{"compound": "cubic V2WMo", "space_group": "No. 216", "method": "r2SCAN meta-GGA", "real relative permittivity (n² − k²) at 633 nm": -0.07, "imaginary permittivity ε″ at 633 nm": 28}
{"compound": "orthorhombic Sc3RhGa5", "space_group": "No. 38", "method": "r2SCAN meta-GGA", "real relative permittivity (n² − k²) at 633 nm": 6.1, "imaginary permittivity ε″ at 633 nm": 23}
{"compound": "tetragonal ScTiAg4Al2", "space_group": "No. 123", "method": "r2SCAN meta-GGA", "real relative permittivity (n² − k²) at 633 nm": 4.3, "imaginary permittivity ε″ at 633 nm": 13}
{"compound": "cubic NiInGa", "space_group": "No. 216", "method": "r2SCAN meta-GGA", "real relative permittivity (n² − k²) at 633 nm": -3.5, "imaginary permittivity ε″ at 633 nm": 11}
{"compound": "CsCl-type CaPd", "space_group": "Pm-3m", "method": "r2SCAN meta-GGA", "real relative permittivity (n² − k²) at 633 nm": -11, "imaginary permittivity ε″ at 633 nm": 7.4}
{"compound": "rhombohedral Sc3Au2Zn7", "space_group": "No. 166", "method": "r2SCAN meta-GGA", "real relative permittivity (n² − k²) at 633 nm": -5.2, "imaginary permittivity ε″ at 633 nm": 9.0}
{"compound": "Ni7Rh", "space_group": "Fm-3m", "method": "r2SCAN meta-GGA", "real relative permittivity (n² − k²) at 633 nm": -14, "imaginary permittivity ε″ at 633 nm": 27}
{"compound": "La3Ge5", "space_group": "P-62c", "method": "r2SCAN meta-GGA", "real relative permittivity (n² − k²) at 633 nm": 2.2, "imaginary permittivity ε″ at 633 nm": 21}
{"compound": "cubic ScRuIrSn", "space_group": "No. 216", "method": "r2SCAN meta-GGA", "real relative permittivity (n² − k²) at 633 nm": 8.9, "imaginary permittivity ε″ at 633 nm": 25}
{"compound": "orthorhombic LaPd4Sb", "space_group": "No. 65", "method": "r2SCAN meta-GGA", "real relative permittivity (n² − k²) at 633 nm": -5.3, "imaginary permittivity ε″ at 633 nm": 14}
{"compound": "Ni20Zn3B6", "space_group": "Fm-3m", "method": "r2SCAN meta-GGA", "real relative permittivity (n² − k²) at 633 nm": -8.7, "imaginary permittivity ε″ at 633 nm": 18}
{"compound": "La4SbSe2S", "space_group": "Imma", "method": "r2SCAN+rVV10", "real relative permittivity (n² − k²) at 633 nm": 2.9, "imaginary permittivity ε″ at 633 nm": 2.8}
{"compound": "hexagonal Sc4SnC2S", "space_group": "No. 187", "method": "r2SCAN meta-GGA", "real relative permittivity (n² − k²) at 633 nm": 5.6, "imaginary permittivity ε″ at 633 nm": 15}
{"compound": "orthorhombic Ti6CrRh5", "space_group": "No. 65", "method": "r2SCAN meta-GGA", "real relative permittivity (n² − k²) at 633 nm": 0.45, "imaginary permittivity ε″ at 633 nm": 30}
{"compound": "tetragonal Zr2Cu", "space_group": "No. 140", "method": "r2SCAN meta-GGA", "real relative permittivity (n² − k²) at 633 nm": -9.9, "imaginary permittivity ε″ at 633 nm": 19}
{"compound": "tetragonal Th2BeC2", "space_group": "No. 139", "method": "r2SCAN meta-GGA", "real relative permittivity (n² − k²) at 633 nm": -1.5, "imaginary permittivity ε″ at 633 nm": 9.9}